Computed values

With r2SCAN+rVV10, we obtain for a surface F atom (bonded to 3 In; 1.2 Å below the surface's top heavy atom; one of 4 alike) of fluorinated bixbyite In2O3(111), with 10.1 F per nm² (remark: one of several forms of this termination) a shortest F–In bond length of 2.15 Å and a longest F-In bond distance of 2.28 Å.